Calculated properties

C (#227), vacancy-mediated Bi diffusion on the C sublattice, path: the lowest for long-range travel, charge -1 | HSE06 hybrid DFT (remark: depends on the cell's size; the same calculation in r2SCAN missed its lab check) | lowest principal value of the elastic dipole difference, saddle point minus orientation-averaged ground state (positive = expansive): -32.0 eV | intermediate principal component of the activation elastic dipole, saddle point minus orientation-averaged ground state (positive if it expands the crystal): 30.8 eV | maximum eigenvalue of the elastic dipole difference P_saddle − ⟨P_gs⟩, with ⟨ ⟩ the average over orientations (positive = expansive): 52.4 eV
wurtzite GaN (#186), Ge-Cd pair (Ge_Ga–Cd_Ga), energetically preferred configuration in each charge state | r2SCAN meta-GGA (remark: not checked against measurements) | lowest principal value of the force dipole tensor at defect charge q = 0 (positive when it dilates the crystal): 8.3 eV | middle principal value of the elastic dipole tensor P_ij at q = 0 (positive = expands the crystal): 8.7 eV | largest principal value of the elastic dipole tensor in charge state 0 (positive for lattice expansion): 9.8 eV
In2O3:P (Ia-3, 6.25% of In sites, [P] = 1.9×10²¹ cm⁻³), periodic neutral impurity centers of point group 2, first coordination shell of 6 O, pristine r2SCAN lattice vectors, non-SOC calculation | LAK on r2SCAN geometries (remark: the same calculation in HSE06 missed its lab check; the host is distorted throughout the cell) | rigid-band blue shift of the absorption edge of the undoped host at the same electron density: 2.298 eV | electron optical mass (pristine host, rigid-band model, same carrier concentration): 0.726 m₀ | unscreened plasmon energy of the undoped host at matched electron density in the rigid-band approximation (RBA): 2.69 eV
aminated (001) surface of monoclinic HfO2 with 3.8 bridging NH2 and 3.8 bridging OH groups per nm², O atom (bonded to Ru; one of 3 alike) of intact adsorbed RuO4, surface coverage 0.95 nm⁻² | r2SCAN ΔSCF on r2SCAN+rVV10 geometries (remark: its lab check passed, but had no case like this; the surface is metastable, as it has a lower form) | O 1s CLS in the initial-state approximation, relative to the substrate peak: 3.10 eV
Si0.75Ge0.25(001)-2×1 (clean), band of the rock of AsH2 bonded to Si (one mode per cell) at the reacting site after the step AsH3(g) → AsH2* + H* (at the two atoms of one dimer (bare Si and bare Si)), simulation cell of 2.4 nm² | r2SCAN+rVV10 (remark: the product may have lower forms) | ν̃_harm: 635 cm^-1 | harmonic wavenumber after deuteration (H → D): 466 cm^-1
hydroxylated α-Al2O3(0001) surface bearing 15.3 bridging OH per nm², reaction O-H* + Ta(NtBu)(NMe2)3 → O-Ta(NtBu)(NMe2)2* + HNMe2 (first ligand exchange), simulation cell of area 1.37 nm² | r2SCAN+rVV10 (remark: this method missed its lab check on barriers; a lower path may exist) | E_a (from the adsorbed state): 0.78 eV | TS energy relative to isolated reactants: -0.34 eV | transition-state energy relative to the adsorbed products: 0.02 eV
reconstructed clean β-Si3N4(0001), one impact of a neutral 25 eV H atom, perpendicular impact, aimed 1.78 Å laterally from a N atom 0.8 Å beneath the top and 0.46 Å from a Si atom 1.9 Å beneath the top, 0 K slab, at the instant of greatest force on the projectile | PBEsol on r2SCAN geometries (remark: not checked against measurements; one trajectory, not a mean) | PE vs. resting slab + distant projectile: 16.39 eV
glassy Zr2Al2O7, reaction Al-O + H2 → Al-H + H-O of one molecule with one Al-O bond, one 1.81 Å bond screened for low product energy, nearest neighbours 5 O for the attacked Al and 2 Al plus 1 Zr for the leaving O, whose remaining bonds lie 104° and 136° from this one | transition-state theory on r2SCAN+rVV10 (remark: not checked against measurements; a learned potential made the glass; the attacked bond doesn't fully break; no tunnelling or back reaction) | lg A at 25 °C (prefactor A in s⁻¹, incl. ZPVE contribution): 13.7 | lg A at 400 °C (prefactor A in s⁻¹, incl. ZPVE contribution): 13.3 | lg A at 900 °C (prefactor A in s⁻¹, incl. ZPVE contribution): 13.1
reactant complex of the gas-phase addition Mo((CH3)3CN)2Cl2 + H2O → Mo((CH3)3CNH)((CH3)3CN)(OH)Cl2, spin-zero state | ωB97M-V//ωB97X-D3(BJ) (remark: not checked against measurements) | enthalpy relative to the separated reactants at 298 K: -44.1 kJ mol⁻¹
W at the Σ9 (221)[1-10] symmetric tilt grain boundary in fcc Rh, 1.15 solute atoms per nm² | DFT (PBEsol) (remark: the same calculation in r2SCAN missed its lab check) | solute segregation energy from its most stable site in bulk Rh to the most favourable segregation site (negative for exothermic segregation): -0.17 eV
NiSi2 (#225), W diffusing by the vacancy mechanism, on the Ni sublattice, in a pair with one Ni vacancy | PBEsol on r2SCAN geometries (remark: not checked against measurements) | solute–vacancy binding energy (positive = attractive): 0.17 eV
amorphous Ga-Zn mixed oxide with a molar Ga-to-Zn ratio of 1:1, O vacancy holding one H (charge 0; as H on metal; the missing O was bonded to 1 Ga and 3 Zn; nearest metals Zn at 1.9 Å, Zn at 2.1 Å, Ga at 2.1 Å, Zn at 3.0 Å and Ga at 3.3 Å) | HSE06 on r2SCAN geometries (remark: not checked against measurements; a learned potential made the glass; the structure isn't a minimum in HSE06; it may ionize in a larger cell; this form is never the stable one in HSE06) | overall ESR hyperfine broadening from In, Ga and H nuclei (standard deviation σ): 8.5 mT | residual In, Ga and H hyperfine-induced ESR width without the dominant nucleus (SD of the full spectrum about its centre): 6.4 mT | participation ratio (PR) of the spin density as a fraction of a roughly 160-atom cell: 0.042
aqueous cleavage of the Ti-O bond of Ti(OSiH3)2(OH)-OSiH3 (a cluster model of a silicate of Ti) by water, hydrolysis in pure water, 3 additional explicit water molecules | ωB97M-V/SMD//B3LYP-D4 (remark: this method missed its lab check; includes the metal's uptake of water; the metal may hold too few waters; forms with a further bridge, which can be much lower, were left out) | relative electronic energy of the pre-reactive complex (separated reactants set to zero): -47.3 kJ mol⁻¹ | transition-state electronic energy for Ti–O bond cleavage relative to separated reactants: -16.8 kJ mol⁻¹ | product complex (PC) electronic energy relative to infinitely separated reactants: -39.0 kJ mol⁻¹
single Au adatom on monolayer WS2 | HSE06+D3(BJ)//r2SCAN+rVV10 (remark: the same calculation in r2SCAN+rVV10 missed its lab check on metal adatoms) | E_b of the adatom relative to the free atom (negative = bound): -0.886 eV
N-doped amorphous In-Ga-O (one N_O, In:Ga = 1:5), on a threefold-coordinated O site with Ga neighbors at 1.84, 1.91 and 1.95 Å in the pristine host | HISS (remark: a learned potential made the glass; not checked against measurements, and a related check on crystals missed; one site in one model) | (-1/+1) CTL below the CBM: 1.60 eV | (-1/+1) CTL above the VBM: 2.50 eV
a-InGaZnO (In:Ga:Zn = 5:1:6), O atom (bonded to 2 In and 1 Zn; to 3 In and 1 Zn without the defect; 2.69 Å from the defect) at an O vacancy holding one H (charge +1; as H on metal; the missing O was bonded to 2 In and 1 Ga; nearest metals Ga at 1.8 Å, In at 2.5 Å, In at 2.5 Å, Zn at 3.2 Å and In at 3.6 Å) | HSE06 on r2SCAN geometries (remark: such values missed their lab check; a learned potential made the glass) | ¹⁷O quadrupole coupling C_Q (eQV_zz/h): 5.23 MHz
Al(acac)(CH3) adsorbed on Al/Cu-terminated θ-CuAl2(101), acac: acetylacetonate | rev-vdW-DF2 | minimum adsorbate–surface Al–Cu distance: 2.42 angstrom | shortest adsorbate-surface Al-Al bond length: 2.97 angstrom | minimum adsorbate–surface C–Al distance: 2.11 angstrom | minimum adsorbate–surface O–Al distance: 1.92 angstrom | Al–C bond length in the adsorbate: 1.95 angstrom | longest C-C bond length in the adsorbate: 1.53 angstrom
InAl3As4 (#215), Au-for-Al substitution (Au_Al), ordered structure, atoms exchanged with the bulk elements | HSE06 hybrid DFT (remark: a lower state may be missing; not checked against measurements) | formation energy (charge +1, Fermi level at VBM): 2.64 eV | formation energy (charge 0, Fermi level at VBM): 2.92 eV
c-Si, Sb-As pair (Sb_Si–As_Si), total spin moment of 1 μB in the +1 charge state and 0 μB in the 0 charge state | HSE06 hybrid DFT (remark: it has rearranged away from the named sites; the pair isn't bound at some charges; one vibration describes it poorly; such values missed their lab check) | HR factor, q = +1, starting at the q = 0 geometry: 55 | effective phonon energy at charge +1, +1/0 configuration coordinate: 13 meV | effective phonon energy at charge 0, +1/0 configuration coordinate: 13 meV
glassy Ga2O3, reaction Ga-O + HBr → Ga-Br + H-O of one molecule with one Ga-O bond, minimum over the sampled bonds of this type | r2SCAN+rVV10 (remark: this method missed its lab check on reaction energies; a learned potential made the glass; the search is unsure in glasses with a metal; the attacked bond doesn't fully break) | energy of the product minus that of the free molecule plus the empty glass: -1.68 eV
amorphous In-Ga mixed oxide with a molar In-to-Ga ratio of 1:1, In atom (bonded to 5 O; to 6 O without the defect; 2.41 Å from the defect) at an O vacancy holding one H (charge -1; as H on metal; the missing O was bonded to 3 In and 1 Ga; nearest metals Ga at 1.5 Å, In at 2.4 Å, In at 2.4 Å, In at 2.5 Å and Ga at 3.6 Å) | r2SCAN meta-GGA (remark: such values missed their lab check, which had only other elements; a learned potential made the glass; it may ionize in a larger cell; metals trap two of the electrons, and in HSE06 such forms are almost never as stable as charge +1) | C_Q(¹¹⁵In): 216 MHz | EFG asymmetry parameter η: 0.39
H/Ge(111) at a coverage of one H on every top-layer Ge atom, etch step (*Ge)3GeH + Cl2(g) → (*Ge)2GeHCl + *GeCl (Cl2 breaking the Ge-Ge back bond), in-plane cell area of 1.25 nm² | rev-vdW-DF2//r2SCAN+rVV10 (remark: not checked against measurements) | relative energy of the product at the best site found (separated reactants as zero): -0.42 eV
α-cristobalite SiO2(101) with 4.9 single silanols per nm², reaction O-SiH2(NMe2)* + H2O → O-SiH2(OH)* + HNMe2 (co-reactant's ligand exchange; following O-H* + SiH2(NMe2)2 → O-SiH2(NMe2)* + HNMe2; the grafted Si is bonded to one O of the surface), 1.63 nm² cell | r2SCAN+rVV10 | lower bound on the imaginary barrier frequency ω‡: 229 cm^-1
amorphous In-Zn mixed oxide with a molar In-to-Zn ratio of 1:2, O atom (bonded to 5 Zn at 1.93 to 2.16 Å), no defects, quench #4 | r2SCAN with semicore states (remark: such values missed their lab check; a learned potential made the glass) | ¹⁷O quadrupole coupling C_Q (eQV_zz/h): 2.93 MHz